{"formula": "InRuO₄", "sg": "Pbcn", "xc": "r2SCAN", "E_form [eV per atom]": -1.37}